Computed values

Task: estimate the r2SCAN shifted to the HSE06 gap result for Pb7V4O8F18 in P21/c.
Answer: index of refraction for b-polarized light (589 nm) 1.97, RI at 589 nm (12° from the c axis) 2.04 and refractive index for 589 nm light polarised at an angle of 42° to the a-axis 2.11

Task: estimate the r2SCAN shifted to the HSE06 gap+SOC result for beta-KBiSe2.
Answer: ordinary refractive index at 589 nm 3.92 and real part of the refractive index for E ∥ c at 589 nm 3.26

Task: estimate the r2SCAN shifted to the HSE06 gap result for Rb2TiTeO6 in R3.
Answer: ordinary refractive index at 589 nm 1.91 and real part of the refractive index for E ∥ c at 589 nm 1.82

Q: What does r2SCAN+rVV10 shifted to the HSE06 gap give for C7H12N2O2 in P-1?
A: The refractive index for 589 nm light polarised at an angle of 41° to the a-axis is 1.55, the refractive index n at 25° from [010] (λ = 589 nm) is 1.64 and the RI at 589 nm (26° from the c axis) is 1.74.

Q: What does r2SCAN+rVV10 shifted to the HSE06 gap give for Rb(O2)4F6 in P-1?
A: The refractive index for 589 nm light polarised at an angle of 49° to the a-axis is 1.56, the refractive index n at 7° from [010] (λ = 589 nm) is 1.78 and the RI at 589 nm (40° from the c axis) is 1.91.

Task: estimate the r2SCAN+rVV10 shifted to the HSE06 gap result for Ac2SeS2 in P-3m1.
Answer: ordinary refractive index at 589 nm 2.52 and real part of the refractive index for E ∥ c at 589 nm 2.49

Task: estimate the r2SCAN+rVV10 shifted to the HSE06 gap result for SrSnO2 in Pmmn.
Answer: RI at 589 nm (along a) 2.16, index of refraction for b-polarized light (589 nm) 1.99 and real part of the refractive index for E ∥ c at 589 nm 2.11

Q: What does r2SCAN+U shifted to the HSE06 gap give for Ba2PrUO6 in I4/m?
A: The ordinary refractive index at 589 nm is 2.01 and the real part of the refractive index for E ∥ c at 589 nm is 2.05.

Q: What does r2SCAN shifted to the HSE06 gap give for CsKZnH4 in Cmcm?
A: The RI at 589 nm (along a) is 1.72, the index of refraction for b-polarized light (589 nm) is 1.71 and the real part of the refractive index for E ∥ c at 589 nm is 1.74.

Task: estimate the r2SCAN+U shifted to the HSE06 gap result for BaMoF7 in P21/m.
Answer: refractive index for 589 nm light polarised at an angle of 10° to the a-axis 1.68, RI at 589 nm (14° from the c axis) 1.71 and index of refraction for b-polarized light (589 nm) 1.72

Task: estimate the r2SCAN shifted to the HSE06 gap result for sodium metatantalate in Cmcm.
Answer: RI at 589 nm (along a) 2.14, index of refraction for b-polarized light (589 nm) 2.14 and real part of the refractive index for E ∥ c at 589 nm 2.13

Task: estimate the r2SCAN+rVV10 shifted to the HSE06 gap result for C18H14F4I2N2S2 in P-1.
Answer: RI at 589 nm (along a) 1.59, refractive index n at 23° from [010] (λ = 589 nm) 1.98 and RI at 589 nm (33° from the c axis) 2.08

Task: estimate the r2SCAN+U shifted to the HSE06 gap result for Na2FeGeCl6 in P1.
Answer: refractive index n at 27° from [010] (λ = 589 nm) 1.95, RI at 589 nm (56° from the c axis) 1.96 and refractive index for 589 nm light polarised at an angle of 23° to the a-axis 1.97

Q: What does r2SCAN+rVV10 shifted to the HSE06 gap give for C14H11N3O2 in P-1?
A: The RI at 589 nm (14° from the c axis) is 1.66, the refractive index n at 28° from [010] (λ = 589 nm) is 1.92 and the refractive index for 589 nm light polarised at an angle of 50° to the a-axis is 2.03.

Q: What does r2SCAN shifted to the HSE06 gap give for Li4PuO4 in C2/m?
A: The refractive index for 589 nm light polarised at an angle of 25° to the a-axis is 1.75, the RI at 589 nm (60° from the c axis) is 1.87 and the refractive index at 589 nm nearly normal to the ac plane is 1.89.

Q: What does r2SCAN shifted to the HSE06 gap give for K3BiTa2O9 in P-3m1?
A: The ordinary refractive index at 589 nm is 2.18 and the real part of the refractive index for E ∥ c at 589 nm is 2.17.

Task: estimate the r2SCAN+rVV10 shifted to the HSE06 gap result for Ba2LaUS6 in P21/c.
Answer: refractive index n for 589 nm light polarised nearly normal to the b–c plane 2.44, RI at 589 nm (4° from the c axis) 2.45 and index of refraction for b-polarized light (589 nm) 2.46

Task: estimate the r2SCAN shifted to the HSE06 gap result for SrLa2RhO6 in P21/c.
Answer: refractive index n at 589 nm for polarisation normal to (100) 2.35, real part of the refractive index for E ∥ c at 589 nm 2.11 and index of refraction for b-polarized light (589 nm) 2.65

Q: What does r2SCAN+rVV10 shifted to the HSE06 gap give for RbMg2TlBi2 in P4mm?
A: The ordinary refractive index at 589 nm is 4.37 and the real part of the refractive index for E ∥ c at 589 nm is 5.61.

Q: What does r2SCAN+rVV10 shifted to the HSE06 gap give for (NH3OH)3PO4 in R3c?
A: The ordinary refractive index at 589 nm is 1.57 and the real part of the refractive index for E ∥ c at 589 nm is 1.55.

Q: What does r2SCAN+rVV10 shifted to the HSE06 gap give for ordered Mg0.5Cd0.5I2 in R-3m?
A: The ordinary refractive index at 589 nm is 2.23 and the real part of the refractive index for E ∥ c at 589 nm is 2.19.

Task: estimate the r2SCAN+rVV10 shifted to the HSE06 gap result for CuPd2F6 in C2/c.
Answer: index of refraction for b-polarized light (589 nm) 1.93, refractive index for 589 nm light polarised at an angle of 12° to the a-axis 1.99 and RI at 589 nm (32° from the c axis) 2.12

Task: estimate the r2SCAN shifted to the HSE06 gap result for erbium(III) selenite in P-1.
Answer: refractive index n at 23° from [010] (λ = 589 nm) 1.81, refractive index for 589 nm light polarised at an angle of 15° to the a-axis 1.85 and RI at 589 nm (43° from the c axis) 1.95

Task: estimate the r2SCAN+rVV10 shifted to the HSE06 gap result for C14H13NO5 in P-1.
Answer: refractive index n at 35° from [010] (λ = 589 nm) 1.60, RI at 589 nm (44° from the c axis) 1.83 and refractive index for 589 nm light polarised at an angle of 14° to the a-axis 2.05

Task: estimate the r2SCAN+rVV10 shifted to the HSE06 gap result for AgPbICl2 in P21/m.
Answer: refractive index n for 589 nm light polarised almost normal to the a–b plane 2.25, refractive index for 589 nm light polarised at an angle of 4° to the a-axis 2.36 and index of refraction for b-polarized light (589 nm) 2.37

Task: estimate the r2SCAN shifted to the HSE06 gap result for Zr2Pt2GaSb in I-42d.
Answer: ordinary refractive index at 589 nm 5.17 and real part of the refractive index for E ∥ c at 589 nm 5.29

Task: estimate the r2SCAN shifted to the HSE06 gap result for BaSrSi4O4N4 in P1.
Answer: RI at 589 nm (27° from the c axis) 1.81, refractive index for 589 nm light polarised at an angle of 39° to the a-axis 1.84 and refractive index n at 44° from [010] (λ = 589 nm) 1.84

Q: What does r2SCAN+U+rVV10 shifted to the HSE06 gap give for CdVI4 in C2/m?
A: The refractive index n at 589 nm for polarisation normal to (100) is 2.25, the index of refraction for b-polarized light (589 nm) is 2.33 and the real part of the refractive index for E ∥ c at 589 nm is 2.36.

Q: What does r2SCAN+rVV10 shifted to the HSE06 gap give for ordered Ba0.5Sr0.5As in P-62m?
A: The ordinary refractive index at 589 nm is 2.92 and the real part of the refractive index for E ∥ c at 589 nm is 4.12.

Q: What does r2SCAN+U shifted to the HSE06 gap give for GaCrVO6 in P42nm?
A: The ordinary refractive index at 589 nm is 3.07 and the real part of the refractive index for E ∥ c at 589 nm is 2.93.

Q: What does r2SCAN shifted to the HSE06 gap give for TlCaO2Br in P21/m?
A: The index of refraction for b-polarized light (589 nm) is 1.90, the refractive index for 589 nm light polarised at an angle of 16° to the a-axis is 1.98 and the RI at 589 nm (17° from the c axis) is 2.09.

Task: estimate the r2SCAN+rVV10 shifted to the HSE06 gap result for C20H17NO8S2 in P1.
Answer: refractive index for 589 nm light polarised at an angle of 44° to the a-axis 1.57, RI at 589 nm (39° from the c axis) 1.87 and refractive index n at 24° from [010] (λ = 589 nm) 1.92